Q: What does LDA give for GeSSe in P3m1?
A: The volume is 20.1 Å³ per atom.

Task: estimate the r2SCAN result for NbSiC$_{2}$ in Pm.
Answer: volume 12.3 Å³ per atom

Q: What does PBEsol give for InSn in C2/m?
A: The lattice constant a is 5.785 Å, the lattice constant b is 3.314 Å, the lattice constant c is 5.761 Å, the density is 7.501 g/cm³, the mean distance to the nearest neighbour is 3.287 Å and the β of the conventional cell is 110.6 °.

Q: What does PBEsol give for NiPdIn$_{2}$ in C2/m (in the unit cell of NiAuIn$_{2}$)?
A: The calculated band gap is 0.00 eV.

Q: What does r2SCAN give for HfSn$_{3}$O$_{8}$ in C222 (ε$_{biax}$ = -2.25% in the (001) plane)?
A: The lattice constant a is 5.510 Å, the lattice constant b is 10.15 Å, the lattice constant c is 5.786 Å, the density is 6.798 g/cm³, the mean distance to the nearest neighbour is 2.048 Å and the shortest distance from Hf to its first shell of neighbours is 2.048 Å.

Task: estimate the PBE result for Ta$_{2}$Se$_{8}$I in I422.
Answer: formation energy -0.55 eV per atom

Task: estimate the r2SCAN result for Sb$_{2}$S$_{2}$Te in I4/mmm (in the unit cell of In$_{2}$S$_{2}$Te) (remark: doubtful).
Answer: density of states within about 0.2 eV of the Fermi level 0.177 states/eV per atom

Task: estimate the PBE result for cubic perovskite KNiF$_{3}$ in Pm$\bar{3}$m (uniaxial [110] strain of -2.4%).
Answer: magnetic moment 0.00 μB per atom